Computed values

Neutral hydrogen in an interstitial position in monoclinic Nb2PdS6 in C2/m, No. 12 (27-atom cell, from the pure elements) was studied in PET-OMat-S (machine-learned potential) (remark: doubtful: it includes the strain energy of another functional's geometry), where its ΔEf equals -0.1 eV.

A neutral oxygen-site vacancy (3-fold site) in rhombohedral VBaS2O8 in R-3, No. 148 (36-atom cell, from the pure elements) was studied in HSE06, where its ΔEf equals 3.0 eV.

Within rVV10, a neutral B vacancy in BSF in P21/m (24-atom cell, from the pure elements) is found to have a ΔEf of 3.9 eV.

Within PBEsol, the neutral sulfur self-interstitial in orthorhombic Pb8SSe7 in Pmmm, No. 47 (32-atom cell, from the pure elements) is found to have a ΔEf of 1.4 eV.

A neutral O vacancy (site 1 of 3) in InWO4F in C2/m (42-atom cell, from the pure elements) was studied in HSE06, where its ΔEf equals 4.6 eV.

Within r2SCAN+rVV10, a neutral F vacancy (site 3 of 6) in BaBi2F12 in P-1 (30-atom cell, from the pure elements) is found to have a ΔEf of 2.3 eV.

A neutral gallium-site vacancy (site 1 of 2) in trigonal AlGa2BP4 in P3m1, No. 156 (32-atom cell, from the pure elements) was studied in PBEsol (remark: doubtful), where its ΔEf equals 3.4 eV.

A neutral niobium-site vacancy (site 3 of 3) in trigonal Nb10Ge7 in P-31m, No. 162 (34-atom cell, Nb-rich) was studied in HSE06 (remark: doubtful: it includes the strain energy of another functional's geometry), where its ΔEf equals 1.9 eV.

Within HSE06, a neutral Ni vacancy in YNi3AlB in P6/mmm (36-atom cell, from the pure elements) (remark: doubtful: it includes the strain energy of another functional's geometry) is found to have a ΔEf of 2.0 eV.

Within r²SCAN, a neutral Ag-on-Pd antisite in CaPd2Ag4 in I4/mmm (28-atom cell, from the pure elements) is found to have a ΔEf of 0.3 eV.

Within MS0, neutral argon in an interstitial position in orthorhombic Cu2SiSe3 in Imm2, No. 44 (30-atom cell, from the pure elements) (remark: doubtful: it includes the strain energy of another functional's geometry) is found to have a ΔEf of 4.0 eV.

Within PBEsol+D3, neutral hydrogen in an interstitial position in monoclinic Bi2Ba4O in P21/m, No. 11 (28-atom cell, from the pure elements) (remark: doubtful: it includes the strain energy of another functional's geometry) is found to have a ΔEf of 0.2 eV.

Within r²SCAN, a neutral lead-site vacancy in monoclinic Pb2RuCaO6 in P21/c, No. 14 (40-atom cell, from the pure elements) (remark: doubtful: it includes the strain energy of another functional's geometry) is found to have a ΔEf of 3.1 eV.

A neutral Sr vacancy (site 2 of 3) in Sr4Bi2O in P21/m (28-atom cell, from the pure elements) was studied in PBEsol, where its ΔEf equals 3.4 eV.

A neutral Cl vacancy in VCl3 in P-31m (24-atom cell, V-rich) was studied in r²SCAN (remark: doubtful: it includes the strain energy of another functional's geometry), where its ΔEf equals 0.2 eV.

A neutral Mg vacancy (next to 3 S and 1 Se) in Mg3Zn4S2Se5 in R3m (42-atom cell, from the pure elements) was studied in MACE-MPA-0 (machine-learned potential), where its ΔEf equals 4.7 eV.